Calculations on Li2Mg(SeO3)2 (space group P-3) with HSE yield a calculated smallest direct gap of 5.77 eV and a calculated band gap including spin-orbit coupling of 5.36 eV.